{"compound": "reaction NH₂OH + GeH(OH)₂(SiH₃) → GeH(OH)₂(ONH₂) + SiH₄ in aqueous solution", "system": "pure water as a continuum only, non-dissociated solutes at 1 mol/L", "method": "r²SCAN-D4/SMD//B3LYP-D4", "remark": "checked against only a few measurements", "Gibbs energy of reaction at 25 °C [kJ/mol]": -29.6}
{"compound": "reaction HF + Ge(OH)(GeH₃)₂(OGeH₃) → GeH₃(OH) + GeF(OH)(GeH₃)₂ in aqueous solution", "system": "pure water as a continuum only, non-dissociated solutes at 1 mol/L", "method": "ωB97M-V/C-PCM//B3LYP-D4", "remark": "checked against only a few measurements", "Gibbs energy of reaction at 25 °C [kJ/mol]": -32.2}
{"compound": "reaction H₂O₂ + Zn(OH)(SH)(H₂O)₂ → H₂O + Zn(OH)(OSH)(H₂O)₂ in aqueous solution", "system": "pure water as a continuum only, non-dissociated solutes at 1 mol/L", "method": "r²SCAN-D4/SMD//B3LYP-D4", "remark": "checked against only a few measurements", "Gibbs energy of reaction at 25 °C [kJ/mol]": -150.2}
{"compound": "conversion of Ga(OH)₂(NHGaF(OH)(H₂O))(H₂O) into GaF(OH)(OOH)(H₂O) and Ga(OH)₂(NH₂)(H₂O) by reaction with H₂O₂ in water", "system": "pure water as a continuum only, non-dissociated solutes at 1 mol/L", "method": "DLPNO-CCSD(T)/CBS//B3LYP-D4 plus ωB97M-V/SMD solvation", "remark": "checked against only a few measurements", "Gibbs energy of reaction at 25 °C [kJ/mol]": 6.3}